Formula, Symmetry, Case, Method, Remark, Result
amorphous In-Ga-Zn oxide (In:Ga:Zn = 4:1:1), -, "O atom (bonded to 2 In and 1 Ga; 3.05 Å from the defect) at an O vacancy (charge +2; the missing O was bonded to 2 In and 1 Ga; nearest metals In at 2.1 Å, In at 2.2 Å, Ga at 2.2 Å, In at 3.2 Å and In at 3.9 Å)", LAK on r²SCAN geometries, such values missed their lab check; a learned potential made the glass, ¹⁷O quadrupolar coupling constant C_Q -4.53 MHz
the reaction SiCl2(CH3)2* → SiCl(CH3)2* + Cl* on Ru(0001), -, -, RPBE//rev-vdW-DF2, -, "transition-state level on the energy profile, with the gas-phase reactant as zero 1.20 eV"
gas-phase dissociative electron attachment e⁻ + SiMe2(NMe2)2 → SiMe2(NMe2) + NMe2⁻, -, -, ωB97M-V//ωB97X-D3(BJ), not checked against measurements, "Eth (thermochemical, 0 K) 3.70 eV"
gas-phase reaction BiH2(OiPr) → BiH2(OH) + propene, -, -, transition-state theory on CCSD(T)//PBE0-D3(BJ), not checked against measurements, "common logarithm of the unimolecular rate coefficient in the high-pressure limit (s⁻¹), 200 °C -13.8; common logarithm of the unimolecular rate coefficient in the high-pressure limit (s⁻¹), 300 °C -9.0; common logarithm of the unimolecular rate coefficient in the high-pressure limit (s⁻¹), 400 °C -5.6"
the gas-phase reaction TiCp(NH2)3 → TiCp(NH2)2 + NH2, -, -, a collision-limit estimate on r²SCAN-D4//PBE0-D3(BJ), not checked against measurements, "log10 k∞ (s⁻¹), upper bound, 200 °C -15.8; log10 k∞ (s⁻¹), upper bound, 300 °C -9.7; log10 k∞ (s⁻¹), upper bound, 400 °C -5.4"
4H-SiC, -, "Cl substituting for C, 4H polytype, charge 0, spin 1/2, on the hexagonal site of C, about Cs symmetry, nucleus: Cl with 3 Si at 2.20 to 2.51 Å, part of the defect, 2.51 Å from the atom with the most spin", r²SCAN on HSE06 geometries, -, ³⁵Cl NQCC 19.2 MHz; Voronoi atomic spin population ρ 0.016 electrons
As2Se3, C2/m, "interstitial Na, in the growth that favours it most, with chemical potentials relative to the elements of -2.15 eV for Na", r²SCAN+rVV10 with HSE06 band edges + a hydrogenic model with r²SCAN's band mass, a lower state may be missing; not checked against measurements, defect formation energy at the valence band maximum (q = 0) 1.22 eV
Si₃N₄, -, "N recoil, β-Si3N4 structure, off the threefold axes, bonded to 3 Si, 182-atom cell at 0 K, kicked about 3° off [11-20], 60° from pointing at a bonded neighbour, on a line that passes 1.4 Å from the N atom 2.5 Å ahead", r²SCAN molecular dynamics, not checked against measurements; from the kinematics of one head-on collision with a free atom, lowest Xe ion impact energy that can deliver the threshold recoil for any residual damage 68.0 eV; threshold electron energy for any lasting knock-on damage 134 keV